Calculated properties

| Formula | Theory | Remark | Result |
|---|---|---|---|
| tetragonal Hf5Te4(110)/hexagonal MoP(10-10) interface, lattice match 3 | r2SCAN+rVV10 | - | work of interfacial separation 1.53 J/m2; shortest interatomic distance across the interface 2.57 Å; Φ(Hf5Te4) − Φ(MoP) -1.88 eV |
| tetragonal TiAlN2(001) [rock salt (100)]/hexagonal YCuO2(11-20) interface | r2SCAN+rVV10 | this method failed a lab check: work of separation | work of interfacial separation 1.69 J/m2 |
| Fddd TiSi2(010) on P63/mmc Ti3Al(0001) | r2SCAN+rVV10 | - | work of interfacial separation 4.14 J/m2; shortest interatomic distance across the interface 2.49 Å; Φ(TiSi2) − Φ(Ti3Al) 0.272 eV |
| P-4m2 InGaAs2(100) [zincblende (110)] on Cmc21 BaMgF4(010) | r2SCAN+rVV10 | - | work of interfacial separation 0.624 J/m2; shortest interatomic distance across the interface 2.37 Å; interfacial dipole 0.867 eV |
| cubic GaP(100)/orthorhombic Rh2O3(100) interface | r2SCAN+rVV10 | - | work of interfacial separation 2.55 J/m2; shortest interatomic distance across the interface 2.04 Å; interfacial dipole -0.127 eV |
| cubic HfIr3(100)/W(100) [Im-3m] interface, lattice match 3 | r2SCAN+rVV10 | - | work of interfacial separation 6.08 J/m2; shortest interatomic distance across the interface 2.43 Å; Φ(HfIr3) − Φ(W) 0.664 eV |
| hexagonal YB2(10-11)/cubic PbSe(100) interface | r2SCAN+rVV10 | this method failed a lab check: work of separation | work of interfacial separation 1.45 J/m2 |
| Pm-3n Nb3Ge(111) on P63/m Si3N4(0001) | r2SCAN+rVV10 | this method failed a lab check: work of separation | work of interfacial separation 3.78 J/m2 |
| rhombohedral NiS(10-11)/tetragonal Ba4As2O(101) interface | r2SCAN+rVV10 | this method failed a lab check: work of separation | work of interfacial separation 1.36 J/m2 |
| tetragonal Sn(100)/monoclinic Pd7Se2(001) interface | r2SCAN+rVV10 | - | work of interfacial separation 2.27 J/m2; shortest interatomic distance across the interface 2.57 Å; Φ(Sn) − Φ(Pd7Se2) -0.820 eV |
| hexagonal V2AlC(10-10)/hexagonal PtSb(10-10) interface | r2SCAN+rVV10 | - | work of interfacial separation 1.34 J/m2; shortest interatomic distance across the interface 2.56 Å; Φ(V2AlC) − Φ(PtSb) -0.252 eV |
| cubic TiN(100)/cubic Cs2PbCl6(100) interface | r2SCAN+rVV10 | this method failed a lab check: work of separation | work of interfacial separation 0.536 J/m2 |
| hexagonal Er(0001)/cubic Pt(111) interface | r2SCAN+rVV10 | - | work of interfacial separation 5.56 J/m2; shortest interatomic distance across the interface 2.55 Å; Φ(Er) − Φ(Pt) -2.59 eV |
| cubic ZrIr3(100)/cubic ZrN(100) interface | r2SCAN+rVV10 | - | work of interfacial separation 3.87 J/m2; shortest interatomic distance across the interface 2.20 Å; Φ(ZrIr3) − Φ(ZrN) 3.00 eV |
| Sn(100) on MoC(10−10) (tungsten carbide structure) | r2SCAN+rVV10 | - | work of separation (WoS) 2.13 J/m2; work of adhesion Wad (at most 2γ_metal) 1.19 J/m2; wetting angle 0 °; equilibrium interface separation deq 2.12 Å |
| Cmme Pb2OClF(001) on Fm-3m Li2O(111) | r2SCAN+rVV10 | - | work of interfacial separation 0.349 J/m2; shortest interatomic distance across the interface 1.84 Å; interfacial dipole 0.525 eV |
| Fm-3m Ag(111) on R-3c LaAlO3(11-20) | r2SCAN+rVV10 | this method failed a lab check: work of separation | work of interfacial separation 0.802 J/m2 |
| tetragonal TeO2(101)/tetragonal HfSiO4(110) interface | r2SCAN+rVV10 | - | work of interfacial separation 0.794 J/m2; shortest interatomic distance across the interface 2.09 Å; interfacial dipole -0.965 eV |
| Im-3m Li(110) on Pnma Fe3C(110) | r2SCAN+rVV10 | - | work of interfacial separation 2.21 J/m2; shortest interatomic distance across the interface 2.03 Å; Φ(Li) − Φ(Fe3C) -1.23 eV |
| I4/mmm La2BiO2(101) on Cmcm NiB(111) | r2SCAN+rVV10 | - | work of interfacial separation 1.93 J/m2; shortest interatomic distance across the interface 1.41 Å; Φ(La2BiO2) − Φ(NiB) -3.65 eV |
| C2/c LuNbO4(010) on Pbca ZnAs(100) | r2SCAN+rVV10 | - | work of interfacial separation 0.618 J/m2; shortest interatomic distance across the interface 2.14 Å; interfacial dipole -0.545 eV |
| rhombohedral Sb(0001)/cubic TbHg(110) interface | r2SCAN+rVV10 | - | work of interfacial separation 1.18 J/m2; shortest interatomic distance across the interface 2.84 Å; Φ(Sb) − Φ(TbHg) 0.372 eV |
| cubic ZnTe(110)/rhombohedral CuInO2(01-12) interface | r2SCAN+rVV10 | - | work of interfacial separation 0.859 J/m2; shortest interatomic distance across the interface 2.04 Å; interfacial dipole 0.528 eV |
| P-3m1 ZrSe2(0001) on Fm-3m Na2S(111) | r2SCAN+rVV10 | - | work of interfacial separation 0.267 J/m2; shortest interatomic distance across the interface 2.95 Å; interfacial dipole 1.02 eV |